First-principles data

Ta5Ge3B in P63/mcm, No. 193 was studied in r2SCAN meta-GGA, where its ΔHf equals -0.50 eV atom⁻¹.
HfVAl in Cmcm, No. 63 was studied in r2SCAN meta-GGA, where its ΔHf equals -0.28 eV atom⁻¹.
Within r2SCAN meta-GGA, CuMgSi4O10 in P4/ncc, No. 130 is found to have a ΔHf of -2.69 eV atom⁻¹.
Within r2SCAN meta-GGA, ScHf5N3 in C2/m, No. 12 is found to have a ΔHf of -1.35 eV atom⁻¹.